Simulation summary

- AlGaCa2O5 [Pnma]: HSE06 hybrid DFT calculated band gap 4.6 eV
- Y3HO3ClF(0001) surface [P-3m1]: r²SCAN+rVV10 surface energy 0.1 J/m²
- Ga3Ir3Ge4 [Im-3m]: r2SCAN meta-GGA formation energy -0.4 eV per atom
- Cu2ZrAs2(011) surface [Pnma]: RPBE adsorption energy of H by RPBE 0.57 eV, adsorption energy of CO by RPBE -0.73 eV, adsorption energy of H less that of CO by RPBE 1.30 eV
- IrLa3O7 [Cmcm]: r2SCAN meta-GGA formation energy -2.9 eV per atom
- MnCa3N3 [R-3c]: r2SCAN meta-GGA shear modulus 50 GPa, Young's modulus 125 GPa
- KThMg2P2N [P4/nmm]: r²SCAN+rVV10 bulk modulus 55 GPa
- Ir2CsSi2 [I4/mmm]: r2SCAN meta-GGA density 7.84 g/cm³, cohesive energy 5.36 eV/atom, states at Fermi level 0.49 per eV per atom